Ga4Al4P5As3 (Pmm2, orthorhombic) by DFT (r2SCAN) (remark: doubtful) => electron band mass 0.29 m₀
Al4GeSb2Se (I-42m, tetragonal) by DFT (PBEsol) => electron band mass 0.12 m₀
AgAu3In4O8 (Imm2, orthorhombic) by DFT (r2SCAN) (remark: doubtful: the gap is so narrow that the bands may be inverted) => electron band mass 0.44 m₀
Ga4Al3NP6 (R3m, rhombohedral) by EV93 => electron band mass 0.27 m₀
C4Br2F6Te (C2/c, monoclinic), constrained to the C4Cl2F6Te lattice by r²SCAN+D3(BJ) => electron band mass 3.41 m₀
tin tetrahydride (SnH4) (I-43m, cubic) by GLLB-SC (remark: doubtful) => electron band mass 1.84 m₀
lanthanum scandate (LaScO3) (P2/c, monoclinic) by DFT (r2SCAN) => electron band mass 1.27 m₀
C9H3Br2NO2S (C2/c) by HSE06+D3(BJ) => electron band mass 6.73 m₀
AgAlSiO4 (I-4, tetragonal) by DFT (PBEsol) => electron band mass 0.44 m₀
tin monoselenide (SnSe) (P2_1/m, monoclinic) by HISS+SOC => electron band mass 0.22 m₀
SbCl5 (P21/c) by r²SCAN+D3(BJ) => electron band mass 1.07 m₀
HgZn6Se7 (R3m, rhombohedral) by vdW-DF => electron band mass 0.09 m₀
C5H13Cl3N2Zn (P2_1, monoclinic), at p = 4 GPa by r²SCAN+D3(BJ) => electron band mass 1.34 m₀
Ag2GeS3 (Cc, monoclinic), (001) plane strained biaxially by +3%, remaining dimensions unchanged by DFT (r2SCAN) => electron band mass 0.16 m₀
Ta3NbO10 (Cm), at 8 GPa by DFT (PBEsol) => electron band mass 0.75 m₀
Mg2SnSiN4 (I-42m, tetragonal), at p = 3 GPa by optB88-vdW => electron band mass 0.26 m₀
alpha-NiMoO4 (C2/m), +0.8% biaxial strain in the (100) plane by r²SCAN+rVV10 => electron band mass 1.94 m₀
Cs4Pd2Te3Se (C2/m, monoclinic), Cm configuration, 0% heteroatomic pairs by DFT (r2SCAN) => electron band mass 0.73 m₀
BeHgGeSe4 (I-4, tetragonal) by DFT (r2SCAN) => electron band mass 0.14 m₀
CdZn6Se7 (R3m, rhombohedral), (0001) plane strained biaxially by +1.5%, remaining dimensions unchanged by DFT (PBEsol) => electron band mass 0.08 m₀
BaSrTl4Se4 (P2/m) by rVV10 (remark: doubtful) => electron band mass 0.44 m₀
Cs3RbSe2 (I-42d) by DFT (r2SCAN) => electron band mass 0.34 m₀
alpha-PbO2-type GeO2 (Pbcn) by DFT (LDA) => electron band mass 0.22 m₀
potassium cyanide (KCN) (R3m, rhombohedral), at p = 10 GPa by DFT (r2SCAN) => electron band mass 0.72 m₀